Cd<sub>2</sub>Mg<sub>2</sub>S<sub>2</sub>TeSe (P4/mmm) | r2SCAN | MgCdSSe–MgCdSTe mixing energy (P4/mmm endmembers as reference): 18.05 meV atom⁻¹